First-principles data

* TiWSe2Te2 (P-6m2): PBE+D3(BJ) density of states N(E) averaged over approximately EF ± 0.2 eV 0.517 states/eV per atom
* NbVN2 (Pmm2): revPBE density of states N(E) averaged over approximately EF ± 0.2 eV 0.133 states/eV per atom
* Fe2KAs2 (I4/mmm): DFT-PBE density of states N(E) averaged over approximately EF ± 0.2 eV 0.808 states/eV per atom, spin polarization P close to the Fermi level -61.72 %, maximum local spin moment 0.991 Bohr magnetons
* VWCP (R3m): DFT-PBE density of states N(E) averaged over approximately EF ± 0.2 eV 0.526 states/eV per atom, average band velocity magnitude at EF 3.419 10⁵ m/s, ħω_p (directional average) 3.962 eV, Drude plasma frequency for light polarized in the basal plane 4.291 eV, free-carrier plasma energy in the c direction 3.206 eV, direction-averaged resistivity scaling figure of merit (ρ0λ) 12.65 10⁻¹⁶ Ω m²
* NbTe2 (R3m): rVV10 density of states N(E) averaged over approximately EF ± 0.2 eV 1.007 states/eV per atom, average band velocity magnitude at EF 2.361 10⁵ m/s
* B1 yttrium bismuthide: DFT-r2SCAN density of states N(E) averaged over approximately EF ± 0.2 eV 0.114 states/eV per atom
* TiZrS3Se (P3m1), +2% uniaxial strain along [11-20]: DFT (LDA) density of states N(E) averaged over approximately EF ± 0.2 eV 0.190 states/eV per atom
* BiHg2Br (R3m): DFT-PBE density of states N(E) averaged over approximately EF ± 0.2 eV 0.186 states/eV per atom
* MoNi (P2/m): WC density of states N(E) averaged over approximately EF ± 0.2 eV 0.862 states/eV per atom
* B2 HfRu (Pm-3m): PW91 density of states N(E) averaged over approximately EF ± 0.2 eV 0.224 states/eV per atom
* Ca4SnBi (P4mm), on the lattice of Ca4AlBi: DFT-PBE density of states N(E) averaged over approximately EF ± 0.2 eV 0.766 states/eV per atom
* ZrTaN2 (P3m1): DFT (LDA) density of states N(E) averaged over approximately EF ± 0.2 eV 0.723 states/eV per atom, average band velocity magnitude at EF 2.881 10⁵ m/s
* chi-Co3W: DFT-PBE density of states N(E) averaged over approximately EF ± 0.2 eV 0.735 states/eV per atom, spin polarization P close to the Fermi level -8.10 %, maximum local spin moment 0.307 Bohr magnetons
* Pd2SrAs2 (I4/mmm), at 2 GPa: WC density of states N(E) averaged over approximately EF ± 0.2 eV 0.360 states/eV per atom
* CuCo (P-6m2): DFT-PBE density of states N(E) averaged over approximately EF ± 0.2 eV 0.975 states/eV per atom, average band velocity magnitude at EF 3.223 10⁵ m/s, spin polarization P close to the Fermi level -65.53 %, maximum local spin moment 1.596 Bohr magnetons
* CrTa2C3 (Immm), +1% biaxial strain in the (001) plane: DFT-PBE density of states N(E) averaged over approximately EF ± 0.2 eV 0.263 states/eV per atom, spin polarization P close to the Fermi level -0.61 %, maximum local spin moment 2.466 Bohr magnetons
* TiScN2 (Pmmn), -2% uniaxial strain along [010]: DFT-PBE density of states N(E) averaged over approximately EF ± 0.2 eV 0.295 states/eV per atom, E(ε) − E(0) 6.277 meV per atom, uniaxial stress σ (positive in tension) -9.790 GPa
* Ni4MnCo2Pd (P-4m2): LDA (VWN) density of states N(E) averaged over approximately EF ± 0.2 eV 1.481 states/eV per atom, spin polarization P close to the Fermi level -29.38 %, maximum local spin moment 2.684 Bohr magnetons
* Co4Pt3Pd (Pmmm), at 4 GPa: DFT (LDA) density of states N(E) averaged over approximately EF ± 0.2 eV 1.172 states/eV per atom, spin polarization P close to the Fermi level -56.16 %, maximum local spin moment 1.742 Bohr magnetons
* TlAuAsCl (P3m1): DFT-r2SCAN density of states N(E) averaged over approximately EF ± 0.2 eV 0.538 states/eV per atom
* NbTiC2 (P4/mmm), +3% biaxial strain in the (001) plane: optB88-vdW density of states N(E) averaged over approximately EF ± 0.2 eV 0.346 states/eV per atom, average band velocity magnitude at EF 6.136 10⁵ m/s
* rock-salt titanium carbide: DFT (LDA) density of states N(E) averaged over approximately EF ± 0.2 eV 0.155 states/eV per atom, average band velocity magnitude at EF 5.525 10⁵ m/s
* CuW (P4/nmm): DFT-PBE density of states N(E) averaged over approximately EF ± 0.2 eV 0.559 states/eV per atom, average band velocity magnitude at EF 4.089 10⁵ m/s
* Heusler LuCu2In (Fm-3m): DFT (LDA) density of states N(E) averaged over approximately EF ± 0.2 eV 0.332 states/eV per atom, average band velocity magnitude at EF 7.238 10⁵ m/s